Calculated properties

We ran DFT-PBEsol on the (100) surface of RuIr2Si6 (I4/mmm) (3.9 Å film) and found that its mean nearest-neighbour distance is 2.371 Å, its film thickness t from the outermost nuclear positions is 4.288 Å and its shortest nearest-neighbor distance is 2.349 Å.
When the (001) facet of monoclinic Ag₂CO₃ (silver(I) carbonate) (P2₁/m) (4.9 Å slab) is calculated with DFT (r2SCAN), the surface formation energy is 0.50 J m⁻².
When a (100) thin film of SiO₂ (silicon dioxide) (~10 Å thick, outermost O replaced by S) is calculated with DFT-PBE, the valence band maximum below the vacuum level is 4.36 eV.
We ran PET-OMat-S (machine-learned potential) on monoclinic YSc₅N₆ (C2/m) and found that its ΔEf is -1.91 eV/atom.
We ran RPBE on the (111) facet of cubic silver(I) oxide (10.9 Å slab) (remark: doubtful: it includes the strain energy of another functional's geometry) and found that its surface formation energy is 0.26 J m⁻².
When zinc blende cadmium telluride is calculated with DFT-PBE, the computed smallest valence-to-conduction band gap at the same k-point is 0.581 eV. In experiments on it, the band gap is 1.47 eV (direct).
When monoclinic GeC (germanium carbide) (C2) is calculated with DFT (r2SCAN), the density of states within about 0.4 eV of the Fermi energy is 0.278 states/eV per atom.
When the (112̄0) facet of hexagonal Ni₂SbTe₂ (P6₃/mmc) (7.8 Å slab) is calculated with DFT-PBE, the vacuum work function is 4.73 eV.
We ran r2SCAN+SOC on the (110) facet of cubic OsRhAl₂ (Fm3̄m) (4.2 Å slab) and found that its density of states within about 0.2 eV of the Fermi energy is 0.910 states/eV per atom.
When orthorhombic Hf₂ZrTiN₄ (Pmmm) is calculated with DFT-PBEsol, the density of states within about 0.4 eV of the Fermi energy is 0.353 states/eV per atom.
When tetragonal TiWO₄ (P4̄2₁m) is calculated with DFT-PBE, the ΔEf is -2.40 eV/atom.
We ran DFT-PBEsol on tetragonal WTaGeSi₃ (P4mm) and found that its unit cell dimension a is 3.254 Å, its unit cell dimension c is 8.078 Å, its density ρ is 10.13 g/cm³, its mean nearest-neighbour distance is 2.642 Å and its mean bond length at the W site for 10-fold coordination is 2.667 Å.
When the (111) facet of γ-nickel (10.0 Å slab) is calculated with DFT-PBEsol, the mean nearest-neighbour distance is 2.435 Å, the film thickness t from the outermost nuclear positions is 7.954 Å and the shortest nearest-neighbor distance is 2.431 Å.
When the (110) facet of tetragonal TaTiC₂ (P4/mmm) (6.6 Å slab) is calculated with DFT-PBE, the vacuum work function is 3.68 eV.
When Si3C (P-4m2) is calculated with DFT (r2SCAN), the density of states within about 0.4 eV of the Fermi energy is 0.089 states/eV per atom.
We ran DFT (LDA) on Sn substituting for Ga (site 1 of 2) in GaAlN2 (P3m1) (25% Sn) and found that its computed largest spacing between adjacent energy levels near the Fermi level is 0.888 eV and its computed electronic gap between occupied and empty levels is 0.000 eV.